DFT results

| Formula | Space group | System | Method | Remark | Result |
|---|---|---|---|---|---|
| the reaction Rh(acac)(cod)* → Rh(cyclo[CH2CH2CHCHCH2CHCHCH])(acac)* + H* on Rh(111) precovered with 4.5 C2H5 per nm² | - | 1.57 nm² cell, acac: acetylacetonate, cod: 1,5-cyclooctadiene | harmonic transition-state theory on r²SCAN+rVV10//rev-vdW-DF2 | the same calculation in rev-vdW-DF2 missed its lab check on clean surfaces' barriers; any barrier to entering the layer is left out; the slab's lower magnetic state isn't used; may be too fast, as any rise to the separated fragments isn't counted | log₁₀ of the reaction probability per gas-surface collision at 300 °C, without blocking by the layer -2.5 |
| gas-phase protolysis Cu(hfac)(vtms) + HI → Cu(vtms)I + Hhfac | - | Hhfac: hexafluoroacetylacetone (enol), hfac: hexafluoroacetylacetonate, vtms: vinyltrimethylsilane, SiC5H12 | ωB97X-D3(BJ) | - | r(Cu–I) for the bond formed in the first product 2.39 Å; Mayer's bond order for the new copper-iodine bond in the first-listed product 1.03; Hirshfeld charge q(Cu) in the first product 0.32 e; newly formed H–O bond distance in product 2 0.99 Å; MBO of the newly formed H–O bond in product 2 0.88 |
| β-phase Si3N4 (0001) surface with areal densities of 6.0 NH2/nm² and 6.0 NH/nm² | - | band of the C-O stretch of CO bonded to Ru (the lower in wavenumber of 2 such; one mode per cell) at the reacting site after the step Ru(dmbd)(CO)3 → Ru(dmbd)(CO)2* + CO (dmbd = 2,3-dimethylbutadiene), 1.5 nm² supercell | PBEsol | such values missed their lab check in r2SCAN+rVV10; the product may have lower forms | ω_harm 1910 cm^-1 |
| O vacancy in the vicinity of the a-SiO2/a-La2O3 interface | - | at a depth of 3.3 Å in amorphous SiO2 from interface 1, 2-fold coordinated by Si | HSE06 | one site in one model; not converged with the cell's size; this method missed its lab check; includes rebonding | offset ΔQ of the potential energy minima in the configuration coordinate diagram, 0/-2 16.4 amu^½ Å |
| a-SiO2 (4.1 OH/nm²) | - | band of the Si-O stretch of OH bonded to Si (the higher in wavenumber of 2 such; one mode per cell) at the reacting site before the step O-H* + O-HfBr3* → (O)2HfBr2* + HBr (earlier: HfBr4 binds at O-H and loses Br as HBr), 1.5 nm² supercell | PBEsol | one small patch, and a learned potential made the glass | mean bond length ⟨r⟩ of the stretching bonds 1.598 Å |
| C | Fd-3m | Al on C's site next to Mg on C's site, charge 0, spin 1/2, about Cs symmetry, nucleus: C with 3 C at 1.48 to 1.63 Å, 1 Mg at 1.83 Å and 1 Al at 2.23 Å, 3.02 Å from the atom with the most spin, mean of 2 alike | HSE06 | - | ¹³C Fermi contact term a 19.2 MHz; anisotropic ¹³C HFC A_aniso (A∥ = A_iso + 2A_aniso) 8.09 MHz; site spin magnetisation (Voronoi-cell integration) 0.064 electrons; s-projected spin magnetization within the atom's PAW sphere 0.004 electrons; atomic p spin population ρp (PAW sphere) 0.043 electrons |
| Si | - | complex of a substitutional Au dopant and Na in an interstitial position (Au_Si–Na_i), spin state with total moment 0 μB for defect charge 0 and 1 μB for defect charge -1, metastable form of the defect at charge 0 | HSE06 | the spin is unsure | charge-state transition level (0/−1) referenced to the VBM 0.73 eV; charge-state transition level (0/−1) under the CBM 0.41 eV |
| Al3Ta | #139 | interstitial Ta (Ta_i), D0_22-ordered tetragonal phase, Ta interstitial sharing an Al site with the Al atom, Ta-Al axis ≈ ⟨001⟩ | r²SCAN + dilute-defect thermodynamics with r²SCAN vibrations | not checked against measurements | log10 of the equilibrium defect site fraction (per lattice site) at 400 °C, on-stoichiometry -51.2; log10 ceq (per lattice site) at 400 °C, Al-rich by 0.2 at.% -58.6; log10 ceq (per lattice site) at 400 °C, Ta-rich by 0.2 at.% -45.6 |
| interstitial hydrogen near the interface of an Al2O3 layer on In-terminated InP(001) | - | 0.7 Å into the amorphous Al2O3 from interface 2, the lower cation-terminated (001) face of InP against Al2O3, bonded to 1 O at charge +1, bonded to 1 In at charge -1 | TASK | one site in one model; includes a wider rearrangement of the stack; the H stays a proton, with its electrons on the stack's own atoms; its depth differs with its charge; the same calculation in HSE06 missed its lab check | Hubbard U of the defect level, U_eff, with q = 0 as the middle charge state -1.57 eV |
| (100) HfF4 | - | ligand transfer F* + Sn(CH3)4 → CH3* + SnF(CH3)3, which hands CH3 to a top Hf atom (originally bonded to 6 F), surface unit cell of 1.52 nm² | ωB97M-V//r²SCAN+rVV10 | r2SCAN+rVV10 missed its lab check on barriers; a more strongly bound state lies off this path | effective activation energy Ea,eff (largest uphill climb from any state to a later one, desorption included) 1.83 eV |
| dissociation of adsorbed Ru(acac)2(CO)2 into Ru(CH3C(O)CHC(CH2)O)(acac)(CO)2* and H* over Ru(0001) at a precoverage of 4.4 C2H5 per nm² | - | 1.59 nm² cell, acac: acetylacetonate | r²SCAN+rVV10//rev-vdW-DF2 | the same calculation in rev-vdW-DF2 missed its lab check on clean surfaces' barriers; the layer rearranges into a higher form than its reference, and a lower one may exist; the search may have missed a lower arrangement of the layer; any barrier to entering the layer is left out; the top lies below the separated reactants or products | transition-state energy referenced to the vapor-phase reactant -2.18 eV |
| an O vacancy with added N near the interface of amorphous Al2O3 on amorphous InGaZnO4 | - | 2.4 Å into the amorphous InGaZnO4 from interface 1 | HISS | one site in one model; one charge is only metastable; the glass itself may hold the carrier; the defect moves or rebonds away from this site; includes a wider rearrangement of the stack; its depth differs with its charge; the same calculation in HSE06 missed its lab check | (+4/+3) charge transition level above the a-InGaZnO4 VBM 3.97 eV |
| homogeneous gas-phase silylation step Al(CH3)2Cl + Si2Cl6 → Al(SiCl3)(CH3)Cl + SiCl3CH3 | - | - | transition-state theory with Eckart tunneling on ωB97M-V//ωB97X-D3(BJ) | not checked against measurements | log10 P_rxn (per collision, T = 100 °C, high-pressure limit) -21.8; log10 P_rxn (per collision, T = 200 °C, high-pressure limit) -18.6; log10 P_rxn (per collision, T = 300 °C, high-pressure limit) -16.5; log10 P_rxn (per collision, T = 400 °C, high-pressure limit) -15.0 |
| rock salt ZnO with Na on 8.33% of the cation sites and Ga on 8.33% of the cation sites | - | stress-free, one quasi-random Zn40Na4Ga4O48 cell | r²SCAN+rVV10 | - | effective coordination number (ECN) of O 5.8; average bond length lav of O 2.119 Å |
| a-InGaZnO (In:Ga:Zn = 1:4:1) | - | O atom (bonded to 1 In, 2 Ga and 1 Zn; to 1 In, 1 Ga and 1 Zn without the defect; 2.89 Å from the defect) at an O vacancy holding one H (charge -1; as H on metal; the missing O was bonded to 1 In, 1 Ga and 2 Zn; nearest metals Zn at 1.9 Å, Zn at 2.0 Å, Ga at 2.2 Å, In at 2.2 Å and Ga at 3.4 Å) | LAK on r²SCAN geometries | such values missed their lab check; a learned potential made the glass; metals trap two of the electrons, and in HSE06 such forms are almost never as stable as charge +1; includes a lasting rearrangement of the glass | ¹⁷O quadrupole coupling constant (C_Q) 2.76 MHz |
| SrO in the rock-salt structure with Be occupying 2 of the 16 Sr sites in the cell | - | single SQS cell, stress σ = 0, SG P-1, pseudocubic setting with a ≤ b ≤ c | LDA | the same calculation in PBEsol on the r2SCAN+rVV10 structure missed its lab check | electronic dielectric constant along a 3.72; high-frequency dielectric constant along b 3.72; optical permittivity ε∞ along c 3.70 |
| AlN | - | complex of Y replacing Al and H in an interstitial position (Y_Al–H_i), charge +1, Cs symmetry, local vibrational mode: the highest of 4, mainly a stretch of N-H | RPBE at r²SCAN's lattice | - | harmonic vibrational wavenumber 3248 cm^-1 |
| pristine InP(110) | - | C atom (in C2H6In; bonded to 3 H and In; C-In 2.17 Å) of the adsorbed product of the step InMe3 → InMe2* + Me*, coverage 0.68 × 10¹⁴ cm⁻² | r²SCAN ΔSCF on r²SCAN+rVV10 geometries | its lab check passed, but had no case like this; the product may have lower forms | BE(C 1s) relative to E_vac of the surface prior to adsorption (single-line experimental calibration) 288.79 eV |
| Ni2Al3 | #164 | Ta replacing Al (Ta_Al), lowest of the nonequivalent sites, elemental-reference or zero-vacancy-energy bounds for the rich limits, equilibrium with other compounds disregarded | PBEsol on r²SCAN geometries | not checked against measurements | heat of solution of bulk tantalum at the Ni-rich limit 0.56 eV; heat of solution of bulk tantalum at the Al-rich limit 1.59 eV |
| *CH4 → *CH3 + *H on NiAl(100) (Al-terminated) | - | - | harmonic transition-state theory on rev-vdW-DF2 | this method missed its lab check on barriers | log10 of the forward rate coefficient in s⁻¹ at 200 °C 1.9; log10 of the forward rate coefficient in s⁻¹ at 300 °C 3.2; log10 of the forward rate coefficient in s⁻¹ at 400 °C 4.2; 300 °C reverse rate constant per site at unit coverages, log10(k/s⁻¹) -1.4; log10 of the reaction probability per gas-surface collision at 300 °C -8.3 |
| GaP | - | complex of Zn replacing Ga and Zn replacing Ga (Zn_Ga–Zn_Ga), charge -1, spin 1/2, about C2v symmetry, nucleus: P with 3 Ga at 2.34 to 2.36 Å and 1 Zn at 2.39 Å, 3.82 Å from the atom with the most spin, mean of 2 alike | DD-PBE0 on HSE06 geometries | probably depends on the cell's size | site spin magnetisation (Voronoi-cell integration) 0.082 electrons |
| ordered Hf0.5Zr0.5O2 | #7 | complex of F replacing O and Si replacing Hf (F_O–Si_Hf), polar orthorhombic phase, Hf and Zr in alternate (001) planes, charge +1, at a 3-fold site of O, C1 symmetry, local vibrational mode: the 3rd highest of 3, mostly of atoms other than the defect's Si and F | r2SCAN | its lab check passed, but had no case like this | harmonic vibrational wavenumber 851 cm^-1; harmonic wavenumber for ²⁸Si → ³⁰Si isotopic substitution at the Si atom of the defect 850 cm^-1 |
| amorphous In-Ga-Zn oxide (In:Ga:Zn = 2:1:3) | - | 12 Ga atoms, defect-free, quenched sample 7 | r²SCAN with semicore states | such values missed their lab check; a learned potential made the glass | mean absolute C_Q(⁷¹Ga) (all sites) 17.4 MHz; magnitude of the ⁷¹Ga quadrupole coupling constant C_Q averaged over the 11 atoms with 4 O nearest neighbors 17.0 MHz |
| bare Cu(111) | - | surface Cu atom (bonded to 9 Cu, and to C of the adsorbate; level with the adsorbate-free surface's top heavy atom; one of 3 alike) beside the adsorbed product of the step NMe2* → NMe* + CH3* (earlier: NMe2 is adsorbed alone), coverage 1.14 per nm² | RPBE ΔSCF on r²SCAN+rVV10 geometries | its lab check passed, but had no case like this; the product may have lower forms | binding energy of the Cu 2p3/2 photoemission line (zero at the Fermi level, calibrated using one measured line) 932.65 eV; copper 2p3/2 core-electron binding energy shift (ΔCEBE) from the same level in the substrate -0.16 eV |